## alpha-cristobalite SiO2 (101) surface carrying 4.9 × 10¹⁴ single silanols/cm², band of the O-H stretch of OH bonded to Si (2 modes per cell) at the reacting site before the step O-H* + Si(nPr)Cl3 → O-Si(nPr)Cl2* + HCl, cell covering 1.6 square nanometres
DFT (PBEsol) results
remark: not checked against measurements
out-of-plane IR intensity per cell: 3.4 km/mol

## CH2NC(CH3)NCH* dissociation to CHNC(CH3)NCH* + H* on the CoAl(110) surface exposing both Al and Co
r2SCAN+rVV10//rev-vdW-DF2 results
remark: not checked against measurements; the slab's lower magnetic state isn't used
reaction energy at infinite separation of the adsorbed species: -0.43 eV

## bare Ru(0001) surface, etch step CH3Cl(g) → CH3 (on 3 Ru) + Cl (on 3 Ru) (CH3Cl breaking its C-Cl bond), simulation cell with a 1.01 nm² cross-section parallel to the surface
transition-state theory on rev-vdW-DF2//r2SCAN+rVV10 results
remark: not checked against measurements
log10 of the rate of passing over the activation barrier in s⁻¹ per available site, gas reactant at 1 Torr, 25 °C: 2.8
log10 of the rate of passing over the activation barrier in s⁻¹ per available site, gas reactant at 1 Torr, 250 °C: 2.4
log10 of the rate of passing over the activation barrier in s⁻¹ per available site, gas reactant at 1 Torr, 600 °C: 2.4
log10 of the unimolecular rate constant in s⁻¹ at 25 °C, adsorbed state to transition state: 3.2
log10 of the unimolecular rate constant in s⁻¹ at 250 °C, adsorbed state to transition state: 7.0
log10 of the unimolecular rate constant in s⁻¹ at 600 °C, adsorbed state to transition state: 9.0

## layered hexagonal Ga0.75Sc0.25N alloyed with Gd (16.7% of the cation sublattice), flat layers imposed, zero stress, one Ga28Sc12Gd8N48 special quasirandom structure (SQS)
r2SCAN+rVV10 results
mean net Bader charge of Ga: 1.63 e
mean net Bader charge of Gd: 1.88 e
mean net Bader charge of Sc: 1.90 e
mean net Bader charge of N: -1.74 e

## low-density amorphous InGaZnO4 (5.24 g/cm³), Ga atom (bonded to 4 O at 1.81 to 1.89 Å) (the 3rd highest in coupling of 3 such), non-defective cell, melt-quench realization 1
r2SCAN with semicore states results
remark: such values missed their lab check; a learned potential made the glass
⁷¹Ga C_Q: -16.2 MHz

## SiH adlayer on Si-terminated C54-TiSi2(111), 1.36 nm² of surface per periodic cell
rev-vdW-DF2 results
remark: lies above a mixture of thinner and denser layers in rev-vdW-DF2
work function of the adsorbate-covered surface at 4.4 per nm²: 4.52 eV
q_Bader per adsorbate (average, 4.4 nm⁻²): -0.19 e

## wurtzite AlN (P63mc), N_i–H_i, q = -2
r2SCAN meta-GGA results
remark: such values missed their lab check
initial-state N 1s core-level shift (CLS, binding-energy scale) from pristine bulk for one atom in the shell 3.0 Å from the defect center, higher in value of the shell's 2 site classes: -0.97 eV
N 1s binding energy shift relative to defect-free bulk in the initial-state approximation (single atom 3.6 Å from the defect centre): -0.78 eV
initial-state contribution to the N 1s XPS binding-energy shift from the pristine crystal, averaged over 2 atoms 3.7 Å from the defect centre: -1.31 eV
N 1s binding energy shift relative to defect-free bulk in the initial-state approximation (single atom 4.0 Å from the defect centre): -1.28 eV

## the gas-phase dissociation SiF3(dmae)⁺ (rearranged) → SiF3⁺ + dmae, dmae: 2-dimethylaminoethoxo
ωB97M-V//ωB97X-D3(BJ) results
remark: not checked against measurements
dissociation energy (T = 0 K): 6.58 eV

## single Nb adatom on 1 ML pseudomorphic Nb/Ta(110)
DFT (PBEsol) results
remark: not checked against measurements; functionals disagree on its spin; the added element's arrangement is assumed
ΔE_hop, easy direction: 0.292 eV

## half-Heusler MgAuSn
r2SCAN + Boltzmann transport results
remark: this method missed its lab check
phonon contribution to the electrical resistivity at 295 K: 7.35 μΩ-cm
phonon contribution to the electrical resistivity at 373 K: 9.41 μΩ-cm
phonon contribution to the electrical resistivity at 673 K: 17.2 μΩ-cm

## gas-phase reaction Hf(NHEt)(NMe2)3 → Hf(NMe2)3 + NHEt
a collision-limit estimate on CCSD(T)//PBE0-D3(BJ) results
remark: not checked against measurements
log10 of the upper-bound first-order rate constant (s⁻¹) in the high-pressure limit at 200 °C: -27.0
log10 of the upper-bound first-order rate constant (s⁻¹) in the high-pressure limit at 300 °C: -18.9
log10 of the upper-bound first-order rate constant (s⁻¹) in the high-pressure limit at 400 °C: -13.2

## hexagonal GaN, Fe_Ga defect
r2SCAN meta-GGA results
nearest-neighbour Fe–N distance, charge state +2: 1.84 Å
Fe dopant offset from the lattice site at q = +2: 0.01 Å
nearest-neighbour Fe–N distance, charge state +1: 1.90 Å
Fe dopant offset from the lattice site at q = +1: 0.01 Å
nearest-neighbour Fe–N distance, charge state 0: 1.96 Å
Fe dopant offset from the lattice site at q = 0: 0.01 Å

## reaction Ta((CH3)3CN)(N(CH3)2)3(g) + 2 SiHCl3(g) → TaSi2(s) + CH3C(CH2)CH3(g) + 2 CH3NCH2(g) + 2 HCN(g) + 3/2 H2(g) + 6 HCl(g)
optB88-vdW//rev-vdW-DF2 results
remark: this method missed its lab check, putting depositions too far uphill
reaction energy (electronic): 11.80 eV
reaction free energy ΔG(T = 200 °C, p_i = 1 bar for each gas): 4.21 eV
reaction free energy ΔG(T = 300 °C, p_i = 1 bar for each gas): 2.86 eV
reaction free energy ΔG(T = 400 °C, p_i = 1 bar for each gas): 1.50 eV

## amorphous In-Ga-Zn oxide (In:Ga:Zn = 2:1:1), O atom (bonded to 2 In, 1 Ga and 1 Zn at 1.88 to 2.29 Å), defect-free, quenched sample 2
r2SCAN with semicore states results
remark: such values missed their lab check; a learned potential made the glass
C_Q(¹⁷O): 2.86 MHz

## cleavage of hydrogen from surface-bound CH3C, with CH2C and H both staying adsorbed, on tetragonal MoSi2(112) terminated by silicon
rev-vdW-DF2 results
remark: not checked against measurements; the surface itself rearranges
reaction energy at infinite separation of the adsorbed species: 0.13 eV

## Co1 Si1 (P213), neutral V_Co defect, referenced to elemental Co
r2SCAN meta-GGA results
remark: not checked against measurements
defect formation enthalpy ΔH_f: 1.25 eV